DFT results

α-cristobalite SiO<sub>2</sub>(101) surface with 4.9 single silanol groups/nm², reaction O-H* + GaCl3 → O-GaCl2* + HCl (first ligand exchange), 1.63 nm² surface cell by r²SCAN+rVV10 → zero-point energy correction to the activation barrier from the adsorbed state -0.13 eV, zero-point energy of the transition state relative to that of the isolated reactants -0.09 eV, ZPE contribution to the adsorption energy of the intact reactant 0.03 eV, ΔZPE (separated reactants → separated products) -0.09 eV